| crystal | case | method | remark | result |
|---|---|---|---|---|
| reaction Ir(EtCp)(chd)* → Ir(cyclo[CH2CHCHCHCHCH])(EtCp)* + H* on Ir(211) precovered with 7.7 O per nm² | 1.82 nm² cell, chd: 1,3-cyclohexadiene | harmonic transition-state theory on rev-vdW-DF2 | this method missed its lab check on clean surfaces' barriers; a lower path may have been missed; may be too fast, as any rise to the separated fragments isn't counted | log10 of the reactive sticking probability at 300 °C, assuming no blocking by the layer 0.0 |
| SiH2I2* → SiHI2* + H* on I-precovered, Si-terminated tetragonal MoSi2(112) (5.6 I/nm²) | slab cell with a surface area of 1.24 nm² | harmonic transition-state theory on r2SCAN+rVV10//rev-vdW-DF2 | the same calculation in rev-vdW-DF2 missed its lab check on clean surfaces' barriers; the barrier may be far too high, as the path may not begin at the reactant's lowest pose; the surface itself rearranges; the layer rearranges into a higher form than its reference, and a lower one may exist; the search may have missed a lower arrangement of the layer | log10 of the reactive sticking probability at 300 °C, assuming no blocking by the layer -11.7 |
| the reaction Ti(N(CH3)2)3(Cp)* → Ti(cyclo[CCHCHCHCH])(N(CH3)2)3* + H* on Si-terminated C54-TiSi2(111) precovered with 3.3 N(CH3)2 per nm² | 1.82 nm² cell | harmonic transition-state theory on RPBE//rev-vdW-DF2 | the barrier may be far too high, as the top wasn't joined to the reactant; no saddle, as the path falls straight to the products; may be too fast, as any rise to the separated fragments isn't counted | log10 of the reactive sticking probability at 300 °C, assuming no blocking by the layer -30.8 |
| Si2H6* → 2 SiH3* on Br-precovered Mo(321) (6.3 Br/nm²) | slab cell with a surface area of 1.11 nm² | harmonic transition-state theory on rev-vdW-DF2 | this method missed its lab check on clean surfaces' barriers; the barrier may be far too high, as the path may not begin at the reactant's lowest pose; the layer rearranges into a higher form than its reference, and a lower one may exist; only an estimate, as no saddle converged | log10 of the reactive sticking probability at 300 °C, assuming no blocking by the layer -1.8 |
| Co(CO)3(NO)* dissociation to Co(CO)2(NO)* and CO* on Co–Si-terminated CoSi(100) with an adlayer of 20.5 Co atoms nm⁻² | slab cell with a surface area of 1.17 nm² | harmonic transition-state theory on RPBE//rev-vdW-DF2 | may be too fast, as any rise to the separated fragments isn't counted | log10 of the reactive sticking coefficient at 300 °C 0.0 |
| reaction Ru(acac)2(CO)2* → Ru(CH3C(O)CHC(CH2)O)(acac)(CO)2* + H* on Ru(10-15) precovered with 1.2 acac per nm² | 1.69 nm² cell, acac: acetylacetonate | harmonic transition-state theory on rev-vdW-DF2 | this method missed its lab check on clean surfaces' barriers; any barrier to entering the layer is left out; may be too fast, as any rise to the separated fragments isn't counted | log10 of the reactive sticking probability at 300 °C, assuming no blocking by the layer 0.0 |
| surface reaction RuF5* → RuF4* + F* on CsCl-type RuSi (110), Ru/Si-terminated, carrying 14.4 Si per nm² beforehand | slab cell with a surface area of 0.97 nm² | harmonic transition-state theory on RPBE//rev-vdW-DF2 | no saddle was found on the path; may be too fast, as any rise to the separated fragments isn't counted; further bonds break past the saddle | log10 of the reactive sticking coefficient at 300 °C 0.0 |
| reaction Co(tmeda)Cl2* → Co(CH3N(CH3)CH2CHN(CH3)CH3)Cl2* + H* on Si-terminated CoSi2(111) precovered with 6.1 I per nm² | 1.49 nm² cell, tmeda: tetramethylethylenediamine | harmonic transition-state theory on optB88-vdW//rev-vdW-DF2 | the same calculation in rev-vdW-DF2 missed its lab check on clean surfaces' barriers; the barrier may be too high, as the path starts above the reactants' lowest state; the layer rearranges into a higher form than its reference, and a lower one may exist; the search may have missed a lower arrangement of the layer; may be too fast, as any rise to the separated fragments isn't counted | log10 of the reactive sticking probability at 300 °C, assuming no blocking by the layer -23.5 |
| reaction Ni(tmeda)Cl2* → NiCl2* + tmeda* on Al/Ni-terminated NiAl(110) precovered with 21.9 Ni per nm² | 1.64 nm² cell, tmeda: tetramethylethylenediamine | harmonic transition-state theory on rev-vdW-DF2 | this method missed its lab check on clean surfaces' barriers; the path may rise further; only an estimate, as no saddle converged; may be too fast, as any rise to the separated fragments isn't counted | log10 of the reactive sticking coefficient at 300 °C 0.0 |
| Si3H8* → SiH3SiH2SiH2* + H* elementary reaction on Si-terminated PtSi ((011) facet, axes b < a < c) with an F precoverage of 5.1 per nm² | slab cell with a surface area of 1.58 nm² | harmonic transition-state theory on rev-vdW-DF2 | this method missed its lab check on clean surfaces' barriers; any barrier to entering the layer is left out | log10 of the reactive sticking probability at 300 °C, assuming no blocking by the layer -4.5 |
| surface Al(C2H5)3 splitting into Al(C2H5)2 and C2H5, all adsorbed, on Al/Ir-terminated IrAl(110) precovered with 3.9 C2H5 per nm² | slab cell with a surface area of 1.02 nm² | harmonic transition-state theory on optB88-vdW//rev-vdW-DF2 | the same calculation in rev-vdW-DF2 missed its lab check on clean surfaces' barriers; may be too fast, as any rise to the separated fragments isn't counted | log10 of the reactive sticking probability at 300 °C, assuming no blocking by the layer -0.2 |
| reaction RuCp2* → Ru(cyclo[CCHCHCHCH])(Cp)* + H* on Al-terminated RuAl(100) precovered with 3.1 CH3CH(CH2)CH3 per nm² | slab cell with a surface area of 1.61 nm² | harmonic transition-state theory on RPBE//rev-vdW-DF2 | the saddle has no imaginary mode on a rigid slab; may be too fast, as any rise to the separated fragments isn't counted | log10 of the reactive sticking probability at 300 °C, assuming no blocking by the layer -30.3 |
| HBr* → Br* + H* on Al-terminated Al3Ta(110) with 7.2 Br/nm² preadsorbed | slab cell with a surface area of 1.4 nm² | harmonic transition-state theory on r2SCAN+rVV10//rev-vdW-DF2 | the same calculation in rev-vdW-DF2 missed its lab check on clean surfaces' barriers; the layer has a lower arrangement that the search missed; the surface itself rearranges; may include a further rebuilding of the surface; any barrier to entering the layer is left out; the saddle is mainly another motion than the bond's breaking | log10 of the reactive sticking probability at 300 °C, assuming no blocking by the layer -3.0 |
| the reaction AlH3(N(CH3)3)* → AlH2(N(CH3)3)* + H* on Rh(111) precovered with 2.5 Me-amd per nm² | 1.57 nm² cell, Me-amd: N,N'-dimethylacetamidinate | harmonic transition-state theory on RPBE//rev-vdW-DF2 | may be too fast, as any rise to the separated fragments isn't counted | log10 of the reactive sticking probability at 300 °C, assuming no blocking by the layer 0.0 |
| the reaction RhCl(CO)2* → RhCl(CO)* + CO* on Si-terminated MnP-type RhSi(011) (axes b < a < c) precovered with 20.2 Rh per nm² | 1.58 nm² cell | harmonic transition-state theory on rev-vdW-DF2 | this method missed its lab check on clean surfaces' barriers; the surface itself rearranges; may be too fast, as any rise to the separated fragments isn't counted | log10 of the reactive sticking coefficient at 300 °C 0.0 |
| TaCl5* → TaCl4* + Cl* elementary reaction on Si-terminated TaSi2 ((10-12) facet) with an Cl precoverage of 7.9 per nm² | slab cell with a surface area of 1.53 nm² | harmonic transition-state theory on RPBE//rev-vdW-DF2 | the layer has a lower arrangement that the search missed; the saddle has no imaginary mode on a rigid slab; the surface itself rearranges; counts from the reactant's rearranged layer; the top may be too high, as its layer is in a higher form than the reactant's; may include a further rebuilding of the surface; may be too fast, as any rise to the separated fragments isn't counted | log10 of the reactive sticking probability at 300 °C, assuming no blocking by the layer -37.1 |
| the reaction Si2H6* → SiH3SiH2* + H* on Si-terminated IrSi(011) (axes b < a < c) precovered with 4.4 PF3 per nm² | 1.57 nm² cell | harmonic transition-state theory on r2SCAN+rVV10//rev-vdW-DF2 | the same calculation in rev-vdW-DF2 missed its lab check on clean surfaces' barriers; the saddle has no imaginary mode on a rigid slab; any barrier to entering the layer is left out | log10 of the reactive sticking probability at 300 °C, assuming no blocking by the layer -2.1 |
| the reaction Cu(acac)2* → Cu(CH3C(O)CHC(CH2)O)(acac)* + H* on Al-terminated θ-CuAl2(001) precovered with 16.4 H per nm² | 1.83 nm² cell, acac: acetylacetonate | harmonic transition-state theory on r2SCAN+rVV10//rev-vdW-DF2 | the same calculation in rev-vdW-DF2 missed its lab check on clean surfaces' barriers; the barrier may be too high, as the path starts above the reactants' lowest state; the surface itself rearranges; the layer rearranges into a higher form than its reference, and a lower one may exist; may include a further rebuilding of the surface; may be too fast, as any rise to the separated fragments isn't counted | log10 of the reactive sticking probability at 300 °C, assuming no blocking by the layer 0.0 |
| the reaction SiH3N(CH3)2* → N(CH3)2* + SiH3* on Si-terminated Mo3Si(110) precovered with 3.7 N(CH3)2 per nm² | 1.35 nm² cell | harmonic transition-state theory on rev-vdW-DF2 | this method missed its lab check on clean surfaces' barriers; the layer rearranges into a higher form than its reference, and a lower one may exist; the search may have missed a lower arrangement of the layer; any barrier to entering the layer is left out; may be too fast, as any rise to the separated fragments isn't counted | log10 of the reactive sticking probability at 300 °C, assuming no blocking by the layer -7.9 |
| SiCl4* → SiCl3* + Cl* elementary reaction on Si-terminated NiSi2 ((111) facet) with an Cl precoverage of 8.7 per nm² | slab cell with a surface area of 1.15 nm² | harmonic transition-state theory on r2SCAN+rVV10//rev-vdW-DF2 | the same calculation in rev-vdW-DF2 missed its lab check on clean surfaces' barriers; the barrier may be too high, as the path starts above the reactants' lowest state; the surface itself rearranges; the layer rearranges into a higher form than its reference, and a lower one may exist; the barrier may be too low, as DFT didn't follow the whole path; may be too fast, as any rise to the separated fragments isn't counted | log10 of the reactive sticking probability at 300 °C, assuming no blocking by the layer -29.4 |
| reaction Ni(CH2CHCH2)(Cp)* → Ni(CH2CCH2)(Cp)* + H* on Ni-terminated δ-Ni2Si(100) (axes b < a < c) precovered with 22.9 Ni per nm² | slab cell with a surface area of 1.05 nm² | harmonic transition-state theory on optB88-vdW//rev-vdW-DF2 | the same calculation in rev-vdW-DF2 missed its lab check on clean surfaces' barriers; the program warned about an electronic state; may be too fast, as any rise to the separated fragments isn't counted | log10 of the reactive sticking coefficient at 300 °C 0.0 |
| the reaction Al(C2H5)3* → Al(C2H5)2* + C2H5* on Al/Sc-terminated Al3Sc(111) precovered with 6.9 Cl per nm² | 1.16 nm² cell | harmonic transition-state theory on optB88-vdW//rev-vdW-DF2 | the same calculation in rev-vdW-DF2 missed its lab check on clean surfaces' barriers; the layer rearranges into a higher form than its reference, and a lower one may exist; any barrier to entering the layer is left out; may be too fast, as any rise to the separated fragments isn't counted | log10 of the reactive sticking probability at 300 °C, assuming no blocking by the layer -3.8 |
| the reaction WOF4* → WF4* + O* on Si-terminated tetragonal WSi2(112) precovered with 18.5 W per nm² | 1.24 nm² cell | harmonic transition-state theory on RPBE//rev-vdW-DF2 | the barrier may be too high, as the path starts above the reactants' lowest state; the surface itself rearranges; the layer is metastable; may be too fast, as any rise to the separated fragments isn't counted; further bonds break past the saddle | log10 of the reactive sticking coefficient at 300 °C 0.0 |